DFT results

formula; system; theory; remark; lower limit of log10 of the uptake rate on nitrided Si over that on SiO2 (250 °C); upper limit of log10 of the uptake rate on nitrided Si over that on SiO2 (250 °C)
Si(100)-(2×1), with one NH2 and one H on each dimer, and every NH2 on the same side of the row versus amorphous SiO2 with 4.1 OH per nm²; initial uptake of HfCl4 with no inhibitor, under 10 Pa of precursor; transition-state theory on optB88-vdW//r2SCAN+rVV10 (no better than guessing on published processes); "r2SCAN+rVV10 missed its lab check on sticking probabilities; first steps on ideal surfaces, not a film's selectivity; one patch of a glass that a learned potential made; the limits are for a further step that takes 1 s or no time; the slab has a lower form; this approach missed its lab check on selectivity; uptake on nitrided Si is rough"; -1.3; 0.0